First-principles data

Q: What does rev-vdW-DF2 give for an ordered monolayer of the phosphonic acid C2H7O3P (R-PO(OH)2 → RPO3H* + H*, R = ethyl, H* on a surface anion) on clean (-111) surface of monoclinic HfO2 (remark: this kind of calculation missed its lab check; at one density or more, a proton has passed between the heads, so the equation gives their average form; at one density or more, protons moved, so the layer isn't quite the equation's product)?
A: The coverage Γ with the lowest energy per adsorbed molecule (2.29 or 4.58) is 2.29 molecules/nm².